Compound & Case & Method & Bond length from Te to the ligand's carboxyl O [Å] & Bond length from Te to oxo [Å] & Shortest bond length from Te to hydroxide [Å] & Longest bond length from Te to hydroxide [Å] \\
\hline
aqueous [TeO(C2O4)(OH)4]²⁻ & octahedral, singlet, ligand bound by 1 carboxyl O; ligand, in any protonation state: oxalate & B3LYP-D4/C-PCM with no outer waters & 2.149 & 1.857 & 1.955 & 1.998 \\